With DFT-r2SCAN, we obtain for a Zn atom (bonded to 4 O; 3.06 Å from the defect) at an O vacancy (charge 0; the missing O was bonded to 3 In and 1 Ga; nearest metals In at 1.3 Å, Ga at 2.0 Å, In at 2.4 Å, In at 2.5 Å and Zn at 3.1 Å) in amorphous In-Ga-Zn-O (In:Ga:Zn = 1:2:1) (remark: such values missed their lab check; a learned potential made the glass; the sign means little, as η is near 1) a ⁶⁷Zn quadrupole coupling constant (C_Q) of 18.5 MHz and a ηQ of 0.91.